Calculated properties

1. Th<sub>2</sub>SbN<sub>2</sub> [I4/mmm]: DFT (r2SCAN) heat of formation -1.75 eV per atom
2. K<sub>2</sub>Hf<sub>3</sub>Se<sub>3</sub>S<sub>3</sub> [Cm]: r²SCAN+rVV10 ρ<sub>calc</sub> 5.75 g/cm³, energy relative to the most stable decomposition products 6 meV/atom, E<sub>coh</sub> per atom 5.24 eV per atom, electronic density of states at the Fermi level N(E<sub>F</sub>) 0.33 per eV per atom
3. NaSbSe<sub>2</sub> [Fdd2]: the Wannier-Mott model (on r²SCAN's masses and permittivity) Wannier exciton Bohr radius a<sub>X</sub> 28.4 Å, Wannier-Mott exciton binding energy 0.026 eV
4. PbNb2CCl2 [P-3m1], wavelength: 633, thickness: 10: DFT (PBEsol) chroma in the L*a*b* color space 5, solar absorptance α<sub>s</sub> (flat surface) 39 %, daylight transmission through a film of thickness 10 nm 41 %, width of the hyperbolic energy window 0.95 eV
5. ThNI (thorium nitride iodide) [P4/nmm]: r²SCAN+rVV10 lowest optical phonon frequency at Γ 63 1/cm, highest phonon frequency at Γ with the non-analytical term correction 619 1/cm, wavenumber of the lowest infrared-active vibration 63 1/cm, birefringence Δn at zero frequency 2.02
6. NaF (sodium fluoride) [P4<sub>2</sub>/m]: DFT (r2SCAN) electronic dielectric constant 1.72 [observed: NaF (phase not stated): electronic permittivity 1.74 (squared refractive index extrapolated from visible to infinite wavelength)]
7. WNiB<sub>2</sub> [P2<sub>1</sub>/m], (210) surface, no spin: DFT (r2SCAN) surface energy σ 2.43 J m⁻²
8. KCuP [P6<sub>3</sub>/mmc]: r²SCAN+rVV10 heat of formation -0.31 eV per atom